First-principles data

compound & space group & method & volumetric mass density [g/cm³] & energy relative to the most stable decomposition products [meV/atom] & atomization energy per atom [eV per atom] & electronic DOS g(E$_{F}$) [per eV per atom] \\
\hline
AlFe$_{2}$Ge$_{2}$ & P-4c2 & r²SCAN & 6.58 & 238 & 4.03 & 0.46 \\